Computed values

compound	space group	case	method	result	measured
monoclinic Ni4GeSi3	Pm	+1.5% [001] uniaxial strain, lateral dimensions fixed	r2SCAN+rVV10	density of states within about 0.2 eV of the Fermi level 0.264 states/eV per atom	-
MgRuP2	R3m	on the lattice of CdRuP2	r²SCAN	mean Fermi velocity 3.436 10⁵ m/s	-
trigonal Ta2Si	P-3m1	-	PBEsol	density 12.54 g/cm³; mean distance to the nearest neighbour 2.556 Å; lattice constant a 3.290 Å; lattice constant c 5.511 Å; mean distance from the Si site to its 6 nearest neighbours 2.556 Å	Ta2Si (tetragonal, I4/mcm): density 13.54 g/cm³ (X-ray density)
w-BAs	-	-	PBE	mean electron effective mass 0.32 electron masses	-